DFT results

DFT (PBEsol) gives cubic perovskite CsHgF3 [Pm-3m] (+1.2% biaxial strain in the (001) plane) a crystallographic density Dx of 6.656 g cm⁻³, a mean nearest-neighbor separation of 2.483 angstrom, a minimum first-shell coordination distance d_min of Cs of 3.242 angstrom, a longest Cs bond length in the first coordination shell of 3.277 angstrom and a lattice strain perpendicular to the (001) planes of -0.928 %.